Computed values

DFT-r2SCAN run on TaW2 [Fmmm, #69], (001)-oriented surface, thickness t = 13.5 Å (remark: doubtful: it includes the strain energy of another functional's geometry) finished: surface energy per unit area = 3.5 J/m2
rev-vdW-DF2 run on fcc silver, (110)-oriented surface, thickness t = 10.0 Å (remark: doubtful: it includes the strain energy of another functional's geometry) finished: surface energy per unit area = 1.2 J/m2; vs lab value: Ag (Fm-3m): mean surface energy 1.14 J/m² (crystal-vapor)
SevenNet-l3i5 (machine-learned potential) run on FeB-type titanium monosilicide [Pnma, #62], (001)-oriented surface, thickness t = 10.0 Å finished: surface energy per unit area = 2.4 J/m2
DFT-r2SCAN run on Ni3In2Sb2 [C2/m, #12], (001)-oriented surface, thickness t = 5.0 Å finished: surface energy per unit area = 0.5 J/m2
DFT-PBEsol run on orthorhombic ZnSiN2 [Pna21], (010) surface, 6.2 Å film finished: surface energy per unit area = 2.1 J/m2
PET-OMat-S (machine-learned potential) run on silicon carbide (SiC) [P6_3/mmc, #194], (11-20)-oriented surface, thickness t = 5.7 Å finished: surface energy per unit area = 1.1 J/m2; vs lab value: SiC (hexagonal, P63mc): mean surface energy 3 J/m²
SevenNet-0 (machine-learned potential) run on diiron silicide (Fe2Si) [P-3m1, #164], (10-10)-oriented surface, thickness t = 10.2 Å finished: surface energy per unit area = 1.7 J/m2
DFT (LDA) run on Fe2Co5 [C2/m, #12], (100)-oriented surface, thickness t = 11.8 Å (remark: doubtful: it includes the strain energy of another functional's geometry) finished: surface energy per unit area = 3.7 J/m2
CHGNet 0.3.0 (machine-learned potential) run on Mn3Sn [P6_3/mmc, #194], (0001)-oriented surface, thickness t = 6.5 Å finished: surface energy per unit area = 1.2 J/m2
PET-MAD-S 1.6 (machine-learned potential) run on ordered W0.5Mo0.5Si2 [C2/m, #12], (100)-oriented surface, thickness t = 15.6 Å finished: surface energy per unit area = 2.1 J/m2
vdW-DF-C09 run on AuCrO2 [R-3m, #166], (11-20)-oriented surface, thickness t = 7.6 Å (remark: doubtful: it includes the strain energy of another functional's geometry) finished: surface energy per unit area = 1.8 J/m2
optB88-vdW run on CrMnAlSb [P21], (001) surface, 5.0 Å film (remark: doubtful: it includes the strain energy of another functional's geometry) finished: surface energy per unit area = 1.0 J/m2
revTPSS run on ordered GaP0.2As0.8 [R3m, #160], (11-20)-oriented surface, thickness t = 6.0 Å (remark: doubtful: it includes the strain energy of another functional's geometry) finished: surface energy per unit area = 0.7 J/m2
r2SCAN+D4 run on Ga3AsSb2 [I-4m2, #119], (100)-oriented surface, thickness t = 8.5 Å (remark: doubtful: it includes the strain energy of another functional's geometry) finished: surface energy per unit area = 0.7 J/m2
vdW-DF2 run on ordered W0.6Mo0.4 [Fmmm, #69], (010)-oriented surface, thickness t = 4.5 Å (remark: doubtful: it includes the strain energy of another functional's geometry) finished: surface energy per unit area = 2.6 J/m2
CHGNet 0.3.0 (machine-learned potential) run on delafossite copper gallium oxide [R-3m, #166], (11-20)-oriented surface, thickness t = 4.5 Å finished: surface energy per unit area = 0.6 J/m2
PET-MAD-S 1.6 (machine-learned potential) run on Hg3STe2 [P3m1], (11-20) surface, 4.5 Å film finished: surface energy per unit area = 0.1 J/m2
DFT-r2SCAN run on B31 nickel monosilicide, (001)-oriented surface, thickness t = 14.0 Å (remark: doubtful: it includes the strain energy of another functional's geometry) finished: surface energy per unit area = 2.1 J/m2
EAM (force field) run on CoPd3Ni2 [C2/m], (100) surface, 6.4 Å film finished: surface energy per unit area = 1.5 J/m2
PBEsol+U run on titanium orthosilicate (TiSiO4) [Cmmm, #65], (010)-oriented surface, thickness t = 15.7 Å finished: surface energy per unit area = 1.2 J/m2
DFT-PBEsol run on Hf4TiC5 [C2/m], (100) surface, 18.6 Å film finished: surface energy per unit area = 4.3 J/m2
DFT-PBEsol run on Al4PAs3 [Cm], (010) surface, 7.9 Å film finished: surface energy per unit area = 0.8 J/m2
vdW-DF run on Ta2WCN2 [Amm2, #38], (010)-oriented surface, thickness t = 4.4 Å (remark: doubtful: it includes the strain energy of another functional's geometry) finished: surface energy per unit area = 3.4 J/m2
DFT (LDA) run on ZrMoN2 [P-6m2, #187], (11-20)-oriented surface, thickness t = 4.5 Å (remark: doubtful: it includes the strain energy of another functional's geometry) finished: surface energy per unit area = 2.1 J/m2
SevenNet-l3i5 (machine-learned potential) run on C11b Cr2Al [I4/mmm, #139], (110)-oriented surface, thickness t = 6.2 Å finished: surface energy per unit area = 2.6 J/m2
PET-OMAD-S (machine-learned potential) run on ordered Hf0.5Ti0.5O2 [I-4m2, #119], (100)-oriented surface, thickness t = 7.8 Å finished: surface energy per unit area = 0.8 J/m2
MACE-MPA-0 (machine-learned potential) run on Ni3Sn2Sb2 [C2/m, #12], (001)-oriented surface, thickness t = 5.0 Å finished: surface energy per unit area = 0.4 J/m2
PET-MAD-S 1.6 (machine-learned potential) run on WMo6 [C2/m], (110) surface, 8.7 Å film finished: surface energy per unit area = 3.2 J/m2
MACE-MPA-0 (machine-learned potential) run on niobium arsenide (NbAs) [I4_1md, #109], (110)-oriented surface, thickness t = 4.8 Å finished: surface energy per unit area = 1.4 J/m2
DFT-PBEsol run on ordered AlAs0.2Sb0.8 [R3m, #160], (11-20)-oriented surface, thickness t = 4.3 Å finished: surface energy per unit area = 0.5 J/m2
RPBE run on PbSiGe2 [R3m, #160], (11-20)-oriented surface, thickness t = 4.2 Å (remark: doubtful: it includes the strain energy of another functional's geometry) finished: surface energy per unit area = 0.4 J/m2
PET-OMat-S (machine-learned potential) run on GaAl2P3 [Imm2, #44], (010)-oriented surface, thickness t = 17.4 Å finished: surface energy per unit area = 0.9 J/m2